First-principles data

InGaZnO$_4$ (amorphous, quench rate = 270 K/ps), In atom (bonded to 5 O; 3.04 Å from the defect) at an O vacancy (charge 0; the missing O was bonded to 2 In and 1 Ga; nearest metals Ga at 1.7 Å, In at 2.0 Å, In at 2.5 Å, Zn at 2.9 Å and In at 3.0 Å); LAK on r²SCAN geometries (remark: such values missed their lab check, which had only other elements; a learned potential made the glass; the sign means little, as η is near 1); ¹¹⁵In nuclear quadrupole coupling constant (C_Q): -362 MHz